Simulation summary

With LAK on r2SCAN geometries, we obtain for an O atom (bonded to 2 Ga and 1 Zn; 3.11 Å from the defect) at an O vacancy holding one H (charge -1; as H on metal; the missing O was bonded to 3 Ga; nearest metals Ga at 1.9 Å, Ga at 1.9 Å, Ga at 2.3 Å, Zn at 3.2 Å and Ga at 3.3 Å) in amorphous Ga-Zn-O with Ga:Zn = 2:1 (remark: such values missed their lab check; a learned potential made the glass; metals trap two of the electrons, and in HSE06 such forms are almost never as stable as charge +1) a nuclear quadrupole coupling constant C_Q of ¹⁷O of 4.44 MHz.
With DFT-r2SCAN, we obtain for an O atom (bonded to 1 In and 2 Ga; 4.00 Å from the defect) at an O vacancy holding one H (charge +1; as H on metal; the missing O was bonded to 2 In and 1 Ga; nearest metals In at 2.0 Å, In at 2.1 Å, Ga at 3.0 Å, In at 3.3 Å and Zn at 3.3 Å) in a-In–Ga–Zn–O with cation ratio In:Ga:Zn = 1:2:1 (remark: such values missed their lab check; a learned potential made the glass) a nuclear quadrupole coupling constant C_Q of ¹⁷O of 5.83 MHz and an electric field gradient asymmetry parameter of 0.41.
With DFT-r2SCAN, we obtain for an O atom (bonded to 1 In, 1 Ga and 1 Zn at 1.81 to 2.05 Å) in a-In–Ga–Zn–O with cation ratio In:Ga:Zn = 1:1:2 (melt-quench model no. 6, without defects) (remark: such values missed their lab check; a learned potential made the glass) a nuclear quadrupole coupling constant C_Q of ¹⁷O of 4.68 MHz and an electric field gradient asymmetry parameter of 0.51.
Calculations on an O atom (bonded to 2 In, 1 Ga and 1 Zn; 2.85 Å from the defect) at an O vacancy holding two H (charge +2; as one H on metal and a hydroxyl; the missing O was bonded to 1 In and 3 Zn; nearest metals Zn at 1.7 Å, Zn at 2.2 Å, Zn at 2.2 Å, In at 2.5 Å and Zn at 3.0 Å) in a-In–Ga–Zn–O with cation ratio In:Ga:Zn = 2:1:3 with LAK on r2SCAN geometries (remark: such values missed their lab check; a learned potential made the glass) yield a nuclear quadrupole coupling constant C_Q of ¹⁷O of 1.29 MHz.
Calculations on an O atom (bonded to 2 Ga and 1 Zn at 1.82 to 1.95 Å) in a-InGaZnO₄ (low density, 4.75 g/cc) (melt-quench model no. 2, without defects) with HSE06 on r2SCAN geometries (remark: such values missed their lab check; a learned potential made the glass) yield a nuclear quadrupole coupling constant C_Q of ¹⁷O of 5.49 MHz.
With HSE06 on r2SCAN geometries, we obtain for an O atom (bonded to 1 In, 1 Ga and 1 Zn at 1.80 to 2.09 Å) (the higher in coupling of 2 such) in a-In–Ga–Zn–O with cation ratio In:Ga:Zn = 2:2:1 (melt-quench model no. 4, without defects) (remark: such values missed their lab check; a learned potential made the glass) a nuclear quadrupole coupling constant C_Q of ¹⁷O of 5.05 MHz.
With DFT-r2SCAN, we obtain for an O atom (bonded to 3 In and 1 Zn; 2.91 Å from the defect) at interstitial H (charge +1; as a hydroxyl; nearest metals Zn at 2.3 Å, Zn at 2.6 Å, Zn at 2.7 Å, In at 2.8 Å and In at 2.8 Å) in a-In–Ga–Zn–O with cation ratio In:Ga:Zn = 4:2:3 (remark: such values missed their lab check; a learned potential made the glass) a nuclear quadrupole coupling constant C_Q of ¹⁷O of 1.68 MHz and an electric field gradient asymmetry parameter of 0.53.
Calculations on an O atom (bonded to 1 In and 2 Ga at 1.84 to 2.43 Å) in amorphous In-Ga-O with In:Ga = 1:1 (melt-quench model no. 4, without defects) with DFT-r2SCAN (remark: such values missed their lab check; a learned potential made the glass) yield a nuclear quadrupole coupling constant C_Q of ¹⁷O of 5.17 MHz and an electric field gradient asymmetry parameter of 0.33.
Calculations on an O atom (of a hydroxyl; neighbours In at 2.20 Å (which has 5 O), In at 2.21 Å (5 O), In at 2.62 Å (6 O); H at 0.995 Å; 1.0 Å from the defect) at interstitial H (charge +1; as a hydroxyl; nearest metals In at 2.6 Å, In at 2.7 Å, In at 2.8 Å, In at 2.9 Å and In at 3.1 Å) in In₂O₃ (amorphous) with HSE06 on r2SCAN geometries (remark: such values missed their lab check; a learned potential made the glass) yield a nuclear quadrupole coupling constant C_Q of ¹⁷O of 5.10 MHz and an electric field gradient asymmetry parameter of 0.68.
Calculations on an O atom (bonded to 2 Ga and 1 Zn; 3.38 Å from the defect) at interstitial H (charge -1; as a hydroxyl; nearest metals Zn at 2.4 Å, Zn at 2.5 Å, Ga at 2.8 Å, Ga at 2.9 Å and Zn at 2.9 Å) in amorphous In-Ga-Zn oxide (In:Ga:Zn = 1:3:6) with LAK on r2SCAN geometries (remark: such values missed their lab check; a learned potential made the glass; it may ionize in a larger cell; metals trap two of the electrons, and in HSE06 such forms are almost never as stable as charge +1) yield a nuclear quadrupole coupling constant C_Q of ¹⁷O of 5.25 MHz.
Calculations on an O atom (bonded to 3 In and 1 Zn at 2.10 to 2.28 Å) (the lower in coupling of 2 such) in amorphous In-Zn-O with In:Zn = 1:1 (melt-quench model no. 1, without defects) with DFT-r2SCAN (remark: such values missed their lab check; a learned potential made the glass; the sign means little, as η is near 1) yield a nuclear quadrupole coupling constant C_Q of ¹⁷O of -2.20 MHz and an electric field gradient asymmetry parameter of 0.91.
Calculations on an O atom (bonded to 3 In and 1 Zn at 2.00 to 2.33 Å) in a-In–Ga–Zn–O with cation ratio In:Ga:Zn = 3:1:2 (melt-quench model no. 1, without defects) with HSE06 on r2SCAN geometries (remark: such values missed their lab check; a learned potential made the glass; the sign means little, as η is near 1) yield a nuclear quadrupole coupling constant C_Q of ¹⁷O of -2.84 MHz.
Calculations on an O atom (bonded to 1 Ga and 2 Zn at 1.81 to 1.93 Å) in amorphous In-Ga-Zn oxide (In:Ga:Zn = 2:1:2) (defect-free, quenched sample 2) with r2SCAN with semicore states (remark: such values missed their lab check; a learned potential made the glass) yield a nuclear quadrupole coupling constant C_Q of ¹⁷O of 4.60 MHz.
With LAK on r2SCAN geometries, we obtain for an O atom (bonded to 1 In and 2 Ga; 2.91 Å from the defect) at an O vacancy holding two H (charge +2; as one H on metal and a hydroxyl; the missing O was bonded to 4 Ga; nearest metals Ga at 1.8 Å, Ga at 2.0 Å, Ga at 2.2 Å, Ga at 2.2 Å and Ga at 3.3 Å) in amorphous In-Ga-O with In:Ga = 1:2 (remark: such values missed their lab check; a learned potential made the glass) a nuclear quadrupole coupling constant C_Q of ¹⁷O of 5.09 MHz.
Calculations on an O atom (bonded to 2 In, 1 Ga and 1 Zn at 1.91 to 2.19 Å) in amorphous In-Ga-Zn oxide (In:Ga:Zn = 2:1:1) (defect-free, quenched sample 5) with r2SCAN with semicore states (remark: such values missed their lab check; a learned potential made the glass) yield a nuclear quadrupole coupling constant C_Q of ¹⁷O of 1.89 MHz.
Calculations on an O atom (bonded to 3 Ga and 1 Zn; 2.89 Å from the defect) at an O vacancy holding two H (charge +2; as one H on metal and a hydroxyl; the missing O was bonded to 1 Ga and 3 Zn; nearest metals Ga at 1.7 Å, Zn at 2.1 Å, Zn at 2.2 Å, Zn at 2.7 Å and Ga at 3.0 Å) in a-In–Ga–Zn–O with cation ratio In:Ga:Zn = 1:3:2 with HSE06 on r2SCAN geometries (remark: such values missed their lab check; a learned potential made the glass; includes a lasting rearrangement of the glass; the sign means little, as η is near 1) yield a nuclear quadrupole coupling constant C_Q of ¹⁷O of -2.91 MHz.
Calculations on an O atom (bonded to 1 Ga and 2 Zn; 3.09 Å from the defect) at an O vacancy (charge +2; the missing O was bonded to 1 Ga and 2 Zn; nearest metals Zn at 2.3 Å, Zn at 2.6 Å, Zn at 2.7 Å, Zn at 2.7 Å and Ga at 3.1 Å) in amorphous Ga-Zn-O with Ga:Zn = 1:5 with DFT-r2SCAN (remark: such values missed their lab check; a learned potential made the glass; includes a lasting rearrangement of the glass; the sign means little, as η is near 1) yield a nuclear quadrupole coupling constant C_Q of ¹⁷O of -3.66 MHz and an electric field gradient asymmetry parameter of 0.94.
Calculations on an O atom (bonded to 2 In, 1 Ga and 1 Zn; 2.55 Å from the defect) at an O vacancy (charge +2; the missing O was bonded to 3 In and 1 Zn; nearest metals In at 2.4 Å, In at 2.5 Å, Zn at 2.7 Å, In at 2.9 Å and Zn at 3.1 Å) in amorphous In-Ga-Zn oxide (In:Ga:Zn = 5:1:6) with DFT-r2SCAN (remark: such values missed their lab check; a learned potential made the glass) yield a nuclear quadrupole coupling constant C_Q of ¹⁷O of -2.45 MHz and an electric field gradient asymmetry parameter of 0.88.
With LAK on r2SCAN geometries, we obtain for an O atom (bonded to 3 Ga; 3.14 Å from the defect) at interstitial H (charge +1; as a hydroxyl; nearest metals Ga at 2.4 Å, Ga at 2.5 Å, Ga at 2.6 Å, Ga at 2.7 Å and Ga at 3.2 Å) in amorphous Ga2O3 (remark: such values missed their lab check; a learned potential made the glass) a nuclear quadrupole coupling constant C_Q of ¹⁷O of 5.79 MHz.
Calculations on an O atom (bonded to 1 In, 1 Ga and 2 Zn; 2.83 Å from the defect) at interstitial H (charge +1; as a hydroxyl; nearest metals Zn at 2.5 Å, Zn at 2.5 Å, In at 2.6 Å, Zn at 2.7 Å and In at 2.7 Å) in a-In–Ga–Zn–O with cation ratio In:Ga:Zn = 1:1:4 with LAK on r2SCAN geometries (remark: such values missed their lab check; a learned potential made the glass; includes a lasting rearrangement of the glass) yield a nuclear quadrupole coupling constant C_Q of ¹⁷O of 2.49 MHz.
Calculations on an O atom (bonded to 3 In at 2.02 to 2.13 Å) in amorphous In-Zn-O with In:Zn = 5:1 (melt-quench model no. 2, without defects) with HSE06 on r2SCAN geometries (remark: such values missed their lab check; a learned potential made the glass) yield a nuclear quadrupole coupling constant C_Q of ¹⁷O of 4.61 MHz.
Calculations on an O atom (bonded to 3 In; to 4 In without the defect; 3.12 Å from the defect) at an O vacancy holding one H (charge +1; as H on metal; the missing O was bonded to 4 In; nearest metals In at 2.1 Å, In at 2.2 Å, In at 2.6 Å, In at 3.0 Å and In at 3.5 Å) in amorphous In-Zn-O with In:Zn = 2:1 with LAK on r2SCAN geometries (remark: such values missed their lab check; a learned potential made the glass; the sign means little, as η is near 1) yield a nuclear quadrupole coupling constant C_Q of ¹⁷O of -2.71 MHz.
Calculations on an O atom (bonded to 3 In and 1 Ga; 3.78 Å from the defect) at an O vacancy holding one H (charge -1; as H on metal; the missing O was bonded to 2 In and 1 Zn; nearest metals In at 1.6 Å, In at 2.1 Å, In at 2.2 Å, Zn at 2.6 Å and Zn at 3.1 Å) in a-In–Ga–Zn–O with cation ratio In:Ga:Zn = 3:1:1 with LAK on r2SCAN geometries (remark: such values missed their lab check; a learned potential made the glass; it may ionize in a larger cell; metals trap two of the electrons, and in HSE06 such forms are almost never as stable as charge +1; the sign means little, as η is near 1) yield a nuclear quadrupole coupling constant C_Q of ¹⁷O of -2.35 MHz.
With LAK on r2SCAN geometries, we obtain for an O atom (bonded to 2 In and 2 Zn at 2.11 to 2.19 Å) in amorphous In-Zn-O with In:Zn = 1:2 (melt-quench model no. 2, without defects) (remark: such values missed their lab check; a learned potential made the glass) a nuclear quadrupole coupling constant C_Q of ¹⁷O of -3.31 MHz.